DFT results

compound  space group  system  functional  remark  result
Al1 C1 V2  P6₃/mmc  Be interstitial migration  DFT (r2SCAN)  -  magnetic moment of Be in the lowest-energy state 0 μB; relaxation volume Ω_rel of the lowest-energy state 6.4 Å³; closest Be-Al contact in the lowest-energy structure 2.10 Å; closest Be-V contact in the lowest-energy structure 2.65 Å
beryllium interstitial in amorphous Zr₄₁Si₁₁N₄₈  -  seeded in the largest open-volume sites and relaxed, site-averaged  DFT (r2SCAN)  a learned potential made the glass  magnetic moment of Be at the easiest hop's saddle 0 μB; distance between Be and the closest neighboring atom at the saddle point of the lowest-barrier jump 1.65 Å
Zr  P6₃/mmc  vacancy-mediated migration of Be, substitutional on the Zr site, paired with V_Zr  DFT (r2SCAN)  -  magnetic moment of Be in the lowest-energy state 0.01 μB; relaxation volume Ω_rel of the lowest-energy state -24.1 Å³; closest Be-Zr contact in the lowest-energy structure 2.96 Å
beryllium interstitial in amorphous Ta₃₉Al₁₄N₄₇  -  seeded in the largest open-volume sites and relaxed, site-averaged  DFT (r2SCAN)  a learned potential made the glass  Be magmom, relaxed site 0 μB; d_min(Be–X) at rest, X = any neighbouring atom 1.65 Å